DFT results

With r²SCAN, we obtain for a Si dangling bond (backed by three Si, a centre of the Pb family) with added H near the interface of model 3 of the SiO₂/Si(001) interface (at a depth of 0.9 Å in the Si from interface 1) (remark: one site in one model; a lower structure may be missing; the same calculation in HSE06 missed its lab check) a binding energy (positive if bound) relative to interstitial H 8.3 Å into the Si (Fermi level at the VBM of Si) of 2.18 eV, a binding energy (positive if bound) relative to interstitial H 8.3 Å into the Si (Fermi level at mid-gap of Si) of 2.56 eV and a binding energy (positive if bound) relative to interstitial H 8.3 Å into the Si (Fermi level at the CBM of Si) of 2.34 eV.